At the HSE06 level, Bi14O20(SO4) (space group Cm) shows a high-frequency dielectric constant of 4.77, a real part of the refractive index of 2.18, a birefringence of 0.027, a below-gap reflectance of 0.138 and an electronic polarizability of 87.1 Å³ per formula unit.